Computed values

formula; space group; system; functional; result
ordered LiNbSe₀.₅S₁.₅; P3m1, No. 156; -; r²SCAN; "field gradient Vzz (Se) -2.37 ×10²¹ V/m²; field gradient's asymmetry (Se) 0.00"
BrCl₅Ge₃; C2/m, No. 12; -; r2SCAN+rVV10; "mean Bader charge (Ge) 1.17 e; mean Bader charge (Br) -0.49 e; mean Bader charge (Cl) -0.60 e"
Ir₃La₂MgSi₄; P4̄m2, No. 115; -; r²SCAN; "states at the Fermi level per eV per atom of its element (La 5d) 0.61; states at the Fermi level per eV per atom of its element (La 4f) 0.085; states at the Fermi level per eV per atom of its element (Ir 5d) 0.61; states at the Fermi level per eV per atom of its element (Si 3p) 0.42"
In₃LaNi₃Y₂; Amm2, No. 38; -; r²SCAN; "permittivity at 633 nm (ε1) -0.37; permittivity at 633 nm (ε2) 23"
C₂₀H₁₆Br₂CuN₈O₈; P1̄, No. 2; -; r2SCAN+rVV10; "nearest neighbours (C–Br) 1.87 Å; nearest neighbours (Cu–N) 1.97 Å"
BaLaLiSe₃; Cmcm, No. 63; -; r2SCAN+rVV10; electron effective mass 0.53 m_e
FeInY₂; P4/mmm, No. 123; -; r²SCAN; "electrons per atom (filled shells, In 5p) 2.3; band centre from the Fermi level (filled shells, In 5p) -1.94 eV"
K6MnTe4; P63mc; -; HSE06; "calculated least direct gap 2.55 eV; calculated band gap with spin-orbit coupling 2.47 eV"
Suzuki phase Cl₈MnNa₆; -; -; HSE06; calculated band gap 5.44 eV
Al₃Hf₃Pd₂Rh; P6̄2m, No. 189; -; r²SCAN; "mean Bader basin volume (Hf) 14.5 Å³; mean Bader basin volume (Rh) 30.4 Å³; mean Bader basin volume (Pd) 27.1 Å³; mean Bader basin volume (Al) 8.8 Å³"
La21Cr8Sn7C12; R3m; -; r²SCAN; magnetic moment 0.02 μB/atom
Pt₆RhRu₂; C2/m, No. 12; -; r²SCAN; "permittivity at 633 nm (ε1) -29; permittivity at 633 nm (ε2) 26"
La2RuZn2; C2/m; -; r²SCAN; magnetic moment 0.00 μB/atom
Br₈KTlV₂; R3̄, No. 148; -; r2SCAN+U+rVV10; formation energy -1.10 eV/atom
C₁₈H₉BBrF₂N₃; P1̄, No. 2; -; r2SCAN+rVV10; "hole mass (at 15° from [011]) 1.3 m_e; hole mass (at 15° from [1−10]) 12 m_e; hole mass (at 2° from [11−1]) 14 m_e"
C₁₄H₁₂Cl₂O₂; P1̄, No. 2; -; r2SCAN+rVV10; formation energy -0.17 eV/atom
Sc4RhAgGa2; R-3m; -; r²SCAN; "interband ε2 (3 eV) 12; interband ε2 (5 eV) 9.6"
Mo₄TaW₃; Pmmm, No. 47; -; r²SCAN; "permittivity at 633 nm (ε1) -1.4; permittivity at 633 nm (ε2) 24"
C₂K₂NiO₆; R3̄m, No. 166; -; r2SCAN+U; largest spin moment within a sphere 1.76 μB
F₂O₂Sn₃; Pnma, No. 62; Sn-119 Mossbauer data; r2SCAN+rVV10; mean isomer shift against CaSnO3 or SnO2 3.03 mm/s
cobalt(III) sulfate; P1̄, No. 2; -; r2SCAN+U; "mean Bader charge (Co) 1.91 e; mean Bader charge (S) 4.13 e; mean Bader charge (O) -1.35 e"
Nb₄Ni₄P₄V; I4/m, No. 87; -; r²SCAN; "field gradient Vzz (Nb) 2.66 ×10²¹ V/m²; field gradient's asymmetry (Nb) 0.78; quadrupole coupling size (Nb) 20.6 MHz; highest NQR line (Nb) 3.26 MHz; field gradient Vzz (V) -1.90 ×10²¹ V/m²; field gradient's asymmetry (V) 0.00"
Co₈Ga₃GeMn₄; R3̄m, No. 166; -; r²SCAN; "nearest neighbours (Co–Ge) 2.43 Å; nearest neighbours (Mn–Co) 2.43 Å; nearest neighbours (Co–Ga) 2.46 Å"
Mg5Zn6Al; Immm; -; r²SCAN; "interband ε2 (3 eV) 6.8; interband ε2 (5 eV) 1.3"
As₂Ba₃O₆; P1̄, No. 2; -; r²SCAN; "elastic constant (C44) 28.3 GPa; elastic constant (C55) 19.8 GPa; elastic constant (C66) 28.9 GPa; elastic constant (C14) -4.0 GPa; elastic constant (C15) 1.4 GPa; elastic constant (C16) 3.2 GPa"
Au₃PtZr₄; Cm, No. 8; -; r²SCAN; hydrostatic bulk modulus 146 GPa
C₁₇H₁₅BrO₃S; P1̄, No. 2; -; r2SCAN+rVV10 shifted to the HSE06 gap; "refractive index at long wavelengths 1.81; electronic permittivity 3.29; refractive index at 589 nm 1.87; birefringence at long wavelengths 0.269; birefringence at 589 nm 0.305; Abbe number 21"
As₃Sb; Pmmn, No. 59; -; r²SCAN; states at the Fermi level 0.070 per eV per atom
Eu(BF4)Cl; Pmn21; -; r²SCAN; "mean Bader charge (Eu) 1.69 e; mean Bader charge (B) 2.52 e; mean Bader charge (Cl) -0.78 e; mean Bader charge (F) -0.86 e"
FeNiTa; Imma, No. 74; -; r²SCAN; "states at the Fermi level per eV per atom of its element (Ta 5d) 1.36; states at the Fermi level per eV per atom of its element (Fe 3d) 0.86; states at the Fermi level per eV per atom of its element (Ni 3d) 0.99"
AsBaBiPt; Cmcm, No. 63; -; r2SCAN+rVV10; "field gradient Vzz (Ba) 4.30 ×10²¹ V/m²; field gradient's asymmetry (Ba) 0.96; quadrupole coupling size (Ba) 24.6 MHz; highest NQR line (Ba) 14.0 MHz; field gradient Vzz (Bi) -39.7 ×10²¹ V/m²; field gradient's asymmetry (Bi) 0.17"
ZrTeS4; P2/m; -; r2SCAN+rVV10 shifted to the HSE06 gap; "calculated onset above band gap 0.17 eV; onset of direct absorption at 10 per μm 1.89 eV; efficiency of an ideal solar cell 0.5 μm thick by direct absorption 26.8 %"